DFT results

formula	symmetry	system	theory	substitution energy [eV]
Y2H2ClI3	#156	Br dopant on a Cl site (Br_Cl), substituted fraction x = 1/4	r²SCAN+D3(BJ)-ATM	0.36
chalcopyrite silver indium disulfide	#122	Ta dopant on an Ag site (Ta_Ag), substituted fraction x = 1/10	MACE-MPA-0 (machine-learned potential)	1.20
ordered Cd0.125Zn0.875Te	#156	Ga dopant on a Zn site (Ga_Zn) (site 5 of 7), substituted fraction x = 1/21	DFT-r2SCAN	1.33
BiSc2S	#166	Cl dopant on a S site (Cl_S), substituted fraction x = 1/7	DFT-HSE06	1.48